Relaxed structures from a DFT study of the aqueous cleavage of the Sn-O bond of Sn(OH)3-OIn(OH)2(H2O) (a cluster model of an oxide of In, Ga, Zn or Sn, such as IGZO or ITO) by HF; 3 further explicit waters

They can include metastable forms and fragments. Learned potentials proposed many of the starting structures.

An intermediate (1 F, 14 H, 1 In, 10 O and 1 Sn atoms, singlet), relaxed in B3LYP-D4 in a continuum of water:
27
pbc="F F F"
O -3.238 -1.275 -1.342
In -1.369 -0.545 -0.876
O -1.64 1.268 -2.266
O -0.731 -2.195 0.476
O 0.645 0.132 -0.722
Sn 1.888 0.595 0.968
O 1.141 -1.142 1.83
O 0.258 1.669 1.689
O 3.039 0.907 2.64
F 3.351 -0.52 0.064
O -0.606 -1.688 -2.711
O 2.53 2.256 -0.052
O -1.944 0.751 0.844
H -3.899 -0.842 -0.781
H -2.569 1.539 -2.359
H 0.03 -1.831 1.075
H -1.439 -2.498 1.068
H 1.856 -1.773 2.004
H 0.314 1.785 2.65
H 3.588 1.696 2.514
H 0.909 0.674 -1.481
H -1.133 -2.475 -2.932
H 0.308 -2.004 -2.612
H 3.349 2.05 -0.528
H -1.164 2.063 -1.971
H -1.077 1.139 1.261
H -2.397 0.262 1.549

The products' complex (1 F, 14 H, 1 In, 10 O and 1 Sn atoms, singlet), relaxed in B3LYP-D4 in a continuum of water:
27
pbc="F F F"
O 0.416 1.922 -3.818
In 0.236 1.404 -1.854
O 1.18 2.007 -0.115
O 1.383 -0.503 -1.91
O -1.526 0.256 -1.346
Sn 0.258 -1.511 1.918
O 1.689 -1.411 0.442
O -1.093 3.274 -1.613
O -1.235 -1.435 0.472
F 1.753 -1.251 3.273
O -1.058 -1.321 3.467
O 0.205 0.704 1.844
O 0.375 -3.552 1.937
H 0.942 1.251 -4.279
H 2.126 1.796 -0.156
H 1.502 -0.892 -0.961
H 0.972 -1.196 -2.451
H 2.568 -1.215 0.802
H -1.851 3.309 -2.22
H -1.46 -2.323 0.154
H -0.206 -3.909 2.626
H -1.961 -1.44 3.135
H -0.671 1.082 2.021
H -1.467 3.385 -0.723
H -1.394 -0.451 -0.578
H -2.289 0.805 -1.102
H 0.604 1.214 1.037

The reactants' complex (1 F, 14 H, 1 In, 10 O and 1 Sn atoms, singlet), relaxed in B3LYP-D4 in a continuum of water:
27
pbc="F F F"
O 2.305 -0.605 0.572
In 0.879 -1.853 -0.483
O 0.326 -2.611 1.527
O 1.464 -0.698 -2.315
O -0.834 -0.602 -0.435
Sn -0.849 1.53 -0.211
O -1.718 1.097 1.783
O 0.193 1.512 -1.994
O -1.054 3.543 0.041
F -0.882 -0.928 2.864
O -2.721 1.404 -0.998
O 0.95 1.485 0.834
O 1.206 -3.725 -1.204
H 3.102 -0.41 0.052
H -0.215 -3.416 1.497
H -2.687 1.041 1.756
H 0.991 0.212 -2.265
H -1.371 0.221 2.243
H 1.173 -1.119 -3.14
H -0.255 3.915 0.445
H -1.535 -1.007 0.101
H 0.828 1.71 1.769
H -3.128 2.284 -1.023
H 1.804 0.305 0.717
H -0.197 -1.916 2.09
H 1.476 -3.669 -2.134
H 0.75 2.301 -2.087
